Simulation summary

## CuAu-type MgIn, relaxed using the r2SCAN functional
DFT-HSE06 results
areal ballistic conductance for transport normal to the (001) plane: 0.863 ×10¹⁵ S/m²
areal ballistic conductance for transport normal to the (100) plane: 0.925 ×10¹⁵ S/m²
areal ballistic conductance for transport normal to the (110) plane: 1.01 ×10¹⁵ S/m²
areal ballistic conductance for transport normal to the (101) plane: 0.909 ×10¹⁵ S/m²
areal ballistic conductance for transport normal to the (111) plane: 0.997 ×10¹⁵ S/m²

## Nb5Ga13 [Cmmm, orthorhombic], r2SCAN-optimized geometry with lattice parameters c < a < b
DFT-PBEsol results
areal ballistic conductance for transport normal to the (111) plane: 0.286 ×10¹⁵ S/m²

## Li2BaSi [Pmmn], r2SCAN structure, axes a < c < b
r²SCAN+SOC results
remark: its Fermi surface is small, so slight doping could change this greatly
areal ballistic conductance for transport normal to the (001) plane: 0.0263 ×10¹⁵ S/m²
areal ballistic conductance for transport normal to the (100) plane: 0.0429 ×10¹⁵ S/m²
areal ballistic conductance for transport normal to the (010) plane: 0.0251 ×10¹⁵ S/m²
areal ballistic conductance for transport normal to the (110) plane: 0.0390 ×10¹⁵ S/m²
areal ballistic conductance for transport normal to the (101) plane: 0.0398 ×10¹⁵ S/m²
areal ballistic conductance for transport normal to the (011) plane: 0.0304 ×10¹⁵ S/m²

## Mg2Ir5ZnB2 [P4/mbm], r2SCAN structure
LAK results
areal ballistic conductance for transport normal to the (001) plane: 0.833 ×10¹⁵ S/m²
areal ballistic conductance for transport normal to the (100) plane: 0.423 ×10¹⁵ S/m²
areal ballistic conductance for transport normal to the (110) plane: 0.393 ×10¹⁵ S/m²
areal ballistic conductance for transport normal to the (101) plane: 0.809 ×10¹⁵ S/m²
areal ballistic conductance for transport normal to the (111) plane: 0.790 ×10¹⁵ S/m²

## CsAuCl3 [Pm-3m], r2SCAN structure
DFT-r2SCAN results
remark: without dispersion, so weakly bound layers or chains may lie too far apart
areal ballistic conductance for transport normal to the (001) plane: 0.210 ×10¹⁵ S/m²
areal ballistic conductance for transport normal to the (110) plane: 0.248 ×10¹⁵ S/m²
areal ballistic conductance for transport normal to the (111) plane: 0.260 ×10¹⁵ S/m²

## Ti2Cd [I4/mmm, tetragonal], relaxed using the r2SCAN functional
r²SCAN+SOC results
areal ballistic conductance for transport normal to the (001) plane: 0.253 ×10¹⁵ S/m²
areal ballistic conductance for transport normal to the (100) plane: 0.398 ×10¹⁵ S/m²
areal ballistic conductance for transport normal to the (110) plane: 0.428 ×10¹⁵ S/m²
areal ballistic conductance for transport normal to the (101) plane: 0.396 ×10¹⁵ S/m²
areal ballistic conductance for transport normal to the (111) plane: 0.428 ×10¹⁵ S/m²

## Y5Pd2In4 [Pbam, orthorhombic], r2SCAN-optimized geometry with lattice parameters c < a < b
DFT-PBEsol results
areal ballistic conductance for transport normal to the (111) plane: 0.392 ×10¹⁵ S/m²

## ThSi2-type BaGe2 [I41/amd], r2SCAN structure
DFT-r2SCAN results
areal ballistic conductance for transport normal to the (001) plane: 0.179 ×10¹⁵ S/m²
areal ballistic conductance for transport normal to the (100) plane: 0.243 ×10¹⁵ S/m²
areal ballistic conductance for transport normal to the (110) plane: 0.255 ×10¹⁵ S/m²
areal ballistic conductance for transport normal to the (101) plane: 0.240 ×10¹⁵ S/m²
areal ballistic conductance for transport normal to the (111) plane: 0.255 ×10¹⁵ S/m²

## LiLaGe2 [Pnma, orthorhombic], r2SCAN-optimized geometry with lattice parameters b < a < c
DFT-HSE06 results
areal ballistic conductance for transport normal to the (001) plane: 0.118 ×10¹⁵ S/m²
areal ballistic conductance for transport normal to the (100) plane: 0.140 ×10¹⁵ S/m²
areal ballistic conductance for transport normal to the (010) plane: 0.199 ×10¹⁵ S/m²
areal ballistic conductance for transport normal to the (110) plane: 0.192 ×10¹⁵ S/m²
areal ballistic conductance for transport normal to the (101) plane: 0.131 ×10¹⁵ S/m²
areal ballistic conductance for transport normal to the (011) plane: 0.192 ×10¹⁵ S/m²

## theta-tantalum nitride [P-6m2, hexagonal]
DFT-HSE06 results
remark: not checked against measurements
areal ballistic conductance for transport normal to the (0001) plane: 0.0177 ×10¹⁵ S/m²
areal ballistic conductance for transport normal to the (10-10) plane: 0.0283 ×10¹⁵ S/m²
areal ballistic conductance for transport normal to the (11-20) plane: 0.0283 ×10¹⁵ S/m²
areal ballistic conductance for transport normal to the (10-11) plane: 0.0244 ×10¹⁵ S/m²
orientation-averaged ballistic conductance per unit area: 0.0252 ×10¹⁵ S/m²

## NiCuSb2 [P-3m1, trigonal]
DFT-r2SCAN results
remark: not checked against measurements
areal ballistic conductance for transport normal to the (0001) plane: 0.564 ×10¹⁵ S/m²
areal ballistic conductance for transport normal to the (10-10) plane: 0.690 ×10¹⁵ S/m²
areal ballistic conductance for transport normal to the (11-20) plane: 0.700 ×10¹⁵ S/m²
areal ballistic conductance for transport normal to the (10-11) plane: 0.635 ×10¹⁵ S/m²
orientation-averaged ballistic conductance per unit area: 0.645 ×10¹⁵ S/m²

## BaGa2H2 [P-3m1, trigonal], relaxed using the r2SCAN functional
DFT-PBEsol results
areal ballistic conductance for transport normal to the (0001) plane: 0.0568 ×10¹⁵ S/m²
areal ballistic conductance for transport normal to the (10-10) plane: 0.0682 ×10¹⁵ S/m²
areal ballistic conductance for transport normal to the (11-20) plane: 0.0673 ×10¹⁵ S/m²
areal ballistic conductance for transport normal to the (10-11) plane: 0.0629 ×10¹⁵ S/m²

## LaRhSi [P213], r2SCAN structure
DFT-PBEsol results
areal ballistic conductance for transport normal to the (001) plane: 0.194 ×10¹⁵ S/m²
areal ballistic conductance for transport normal to the (110) plane: 0.196 ×10¹⁵ S/m²
areal ballistic conductance for transport normal to the (111) plane: 0.200 ×10¹⁵ S/m²

## SrPdIn [Pnma, orthorhombic], r2SCAN-optimized geometry with lattice parameters b < a < c
DFT-PBEsol results
areal ballistic conductance for transport normal to the (001) plane: 0.290 ×10¹⁵ S/m²
areal ballistic conductance for transport normal to the (100) plane: 0.325 ×10¹⁵ S/m²
areal ballistic conductance for transport normal to the (010) plane: 0.505 ×10¹⁵ S/m²
areal ballistic conductance for transport normal to the (110) plane: 0.497 ×10¹⁵ S/m²
areal ballistic conductance for transport normal to the (101) plane: 0.316 ×10¹⁵ S/m²
areal ballistic conductance for transport normal to the (011) plane: 0.474 ×10¹⁵ S/m²

## PdSbTe [P213], r2SCAN structure
r²SCAN+SOC results
areal ballistic conductance for transport normal to the (001) plane: 0.379 ×10¹⁵ S/m²
areal ballistic conductance for transport normal to the (110) plane: 0.347 ×10¹⁵ S/m²
areal ballistic conductance for transport normal to the (111) plane: 0.352 ×10¹⁵ S/m²

## Hg [R-3m], r2SCAN structure
DFT-PBEsol results
remark: the lattice has imaginary phonons at 295 K in one or more functionals
areal ballistic conductance for transport normal to the (0001) plane: 0.715 ×10¹⁵ S/m²
areal ballistic conductance for transport normal to the (10-10) plane: 0.584 ×10¹⁵ S/m²
areal ballistic conductance for transport normal to the (11-20) plane: 0.568 ×10¹⁵ S/m²
areal ballistic conductance for transport normal to the (10-11) plane: 0.610 ×10¹⁵ S/m²

## Pt2CuIn [P4/mmm, tetragonal], relaxed using the r2SCAN functional
DFT-HSE06 results
areal ballistic conductance for transport normal to the (001) plane: 0.648 ×10¹⁵ S/m²
areal ballistic conductance for transport normal to the (100) plane: 0.474 ×10¹⁵ S/m²
areal ballistic conductance for transport normal to the (110) plane: 0.494 ×10¹⁵ S/m²
areal ballistic conductance for transport normal to the (101) plane: 0.591 ×10¹⁵ S/m²
areal ballistic conductance for transport normal to the (111) plane: 0.563 ×10¹⁵ S/m²

## TiSnSb [Fddd, orthorhombic], r2SCAN-optimized geometry with lattice parameters a < b < c
DFT-PBEsol results
areal ballistic conductance for transport normal to the (001) plane: 0.282 ×10¹⁵ S/m²
areal ballistic conductance for transport normal to the (100) plane: 0.373 ×10¹⁵ S/m²
areal ballistic conductance for transport normal to the (010) plane: 0.388 ×10¹⁵ S/m²
areal ballistic conductance for transport normal to the (110) plane: 0.382 ×10¹⁵ S/m²
areal ballistic conductance for transport normal to the (101) plane: 0.368 ×10¹⁵ S/m²
areal ballistic conductance for transport normal to the (011) plane: 0.377 ×10¹⁵ S/m²

## AlB2-type magnesium diboride [P6/mmm, hexagonal], relaxed using the r2SCAN functional
LAK results
areal ballistic conductance for transport normal to the (0001) plane: 0.692 ×10¹⁵ S/m²
areal ballistic conductance for transport normal to the (10-10) plane: 0.823 ×10¹⁵ S/m²
areal ballistic conductance for transport normal to the (11-20) plane: 0.825 ×10¹⁵ S/m²
areal ballistic conductance for transport normal to the (10-11) plane: 0.795 ×10¹⁵ S/m²

## Pd3B [Pnma, orthorhombic], r2SCAN-optimized geometry with lattice parameters c < a < b
DFT-PBEsol results
areal ballistic conductance for transport normal to the (111) plane: 0.569 ×10¹⁵ S/m²

## LuNiGe3 [Cmmm, orthorhombic], r2SCAN-optimized geometry with lattice parameters c < a < b
DFT-HSE06 results
areal ballistic conductance for transport normal to the (001) plane: 0.429 ×10¹⁵ S/m²
areal ballistic conductance for transport normal to the (100) plane: 0.454 ×10¹⁵ S/m²
areal ballistic conductance for transport normal to the (010) plane: 0.194 ×10¹⁵ S/m²
areal ballistic conductance for transport normal to the (110) plane: 0.447 ×10¹⁵ S/m²
areal ballistic conductance for transport normal to the (101) plane: 0.409 ×10¹⁵ S/m²
areal ballistic conductance for transport normal to the (011) plane: 0.422 ×10¹⁵ S/m²

## ZrAl3-type Pd3In, relaxed using the r2SCAN functional
r²SCAN+SOC results
areal ballistic conductance for transport normal to the (001) plane: 0.218 ×10¹⁵ S/m²
areal ballistic conductance for transport normal to the (100) plane: 0.252 ×10¹⁵ S/m²
areal ballistic conductance for transport normal to the (110) plane: 0.245 ×10¹⁵ S/m²
areal ballistic conductance for transport normal to the (101) plane: 0.248 ×10¹⁵ S/m²
areal ballistic conductance for transport normal to the (111) plane: 0.247 ×10¹⁵ S/m²

## WRh3 [P6_3/mmc, hexagonal], relaxed using the r2SCAN functional
DFT-HSE06 results
areal ballistic conductance for transport normal to the (0001) plane: 0.757 ×10¹⁵ S/m²
areal ballistic conductance for transport normal to the (10-10) plane: 0.580 ×10¹⁵ S/m²
areal ballistic conductance for transport normal to the (11-20) plane: 0.571 ×10¹⁵ S/m²
areal ballistic conductance for transport normal to the (10-11) plane: 0.742 ×10¹⁵ S/m²

## Al6Re [Cmcm, orthorhombic]
RPBE results
remark: not checked against measurements
areal ballistic conductance for transport normal to the (001) plane: 0.309 ×10¹⁵ S/m²
areal ballistic conductance for transport normal to the (100) plane: 0.175 ×10¹⁵ S/m²
areal ballistic conductance for transport normal to the (010) plane: 0.279 ×10¹⁵ S/m²
areal ballistic conductance for transport normal to the (110) plane: 0.233 ×10¹⁵ S/m²
areal ballistic conductance for transport normal to the (101) plane: 0.233 ×10¹⁵ S/m²
areal ballistic conductance for transport normal to the (011) plane: 0.275 ×10¹⁵ S/m²

## A15 Mo3Si [Pm-3n]
TASK results
remark: not checked against measurements
areal ballistic conductance for transport normal to the (001) plane: 0.805 ×10¹⁵ S/m²
areal ballistic conductance for transport normal to the (110) plane: 0.768 ×10¹⁵ S/m²
areal ballistic conductance for transport normal to the (111) plane: 0.767 ×10¹⁵ S/m²
orientation-averaged ballistic conductance per unit area: 0.782 ×10¹⁵ S/m²

## Hf6NiSb2 [P-62m, hexagonal], relaxed using the r2SCAN functional
DFT-r2SCAN results
areal ballistic conductance for transport normal to the (0001) plane: 0.761 ×10¹⁵ S/m²
areal ballistic conductance for transport normal to the (10-10) plane: 0.146 ×10¹⁵ S/m²
areal ballistic conductance for transport normal to the (11-20) plane: 0.145 ×10¹⁵ S/m²
areal ballistic conductance for transport normal to the (10-11) plane: 0.672 ×10¹⁵ S/m²

## YNiGe [Pnma], r2SCAN structure, axes b < a < c
LAK results
areal ballistic conductance for transport normal to the (001) plane: 0.370 ×10¹⁵ S/m²
areal ballistic conductance for transport normal to the (100) plane: 0.414 ×10¹⁵ S/m²
areal ballistic conductance for transport normal to the (010) plane: 0.590 ×10¹⁵ S/m²
areal ballistic conductance for transport normal to the (110) plane: 0.543 ×10¹⁵ S/m²
areal ballistic conductance for transport normal to the (101) plane: 0.399 ×10¹⁵ S/m²
areal ballistic conductance for transport normal to the (011) plane: 0.552 ×10¹⁵ S/m²

## Nb4B3C2 [Cmcm, orthorhombic], r2SCAN-optimized geometry with lattice parameters c < a < b
DFT-r2SCAN results
areal ballistic conductance for transport normal to the (111) plane: 0.414 ×10¹⁵ S/m²

## Zr5Rh2In4 [Pbam], r2SCAN structure, axes c < a < b
DFT-PBEsol results
areal ballistic conductance for transport normal to the (001) plane: 0.365 ×10¹⁵ S/m²
areal ballistic conductance for transport normal to the (100) plane: 0.125 ×10¹⁵ S/m²
areal ballistic conductance for transport normal to the (010) plane: 0.0952 ×10¹⁵ S/m²
areal ballistic conductance for transport normal to the (110) plane: 0.120 ×10¹⁵ S/m²
areal ballistic conductance for transport normal to the (101) plane: 0.337 ×10¹⁵ S/m²
areal ballistic conductance for transport normal to the (011) plane: 0.359 ×10¹⁵ S/m²

## Ca5Pd6Ge6 [Im-3m, cubic], relaxed using the r2SCAN functional
LAK results
areal ballistic conductance for transport normal to the (001) plane: 0.352 ×10¹⁵ S/m²
areal ballistic conductance for transport normal to the (110) plane: 0.360 ×10¹⁵ S/m²
areal ballistic conductance for transport normal to the (111) plane: 0.329 ×10¹⁵ S/m²

## B19 MoRh
TASK results
remark: not checked against measurements; the lattice has imaginary phonons at 295 K in one or more functionals
areal ballistic conductance for transport normal to the (001) plane: 0.987 ×10¹⁵ S/m²
areal ballistic conductance for transport normal to the (100) plane: 1.08 ×10¹⁵ S/m²
areal ballistic conductance for transport normal to the (010) plane: 1.30 ×10¹⁵ S/m²
areal ballistic conductance for transport normal to the (110) plane: 1.32 ×10¹⁵ S/m²
areal ballistic conductance for transport normal to the (101) plane: 1.11 ×10¹⁵ S/m²
areal ballistic conductance for transport normal to the (011) plane: 1.26 ×10¹⁵ S/m²

## LaPd2Ga [Pnma, orthorhombic], DFT structure at the r2SCAN level, a axis longest and c shortest
DFT-r2SCAN results
areal ballistic conductance for transport normal to the (111) plane: 0.311 ×10¹⁵ S/m²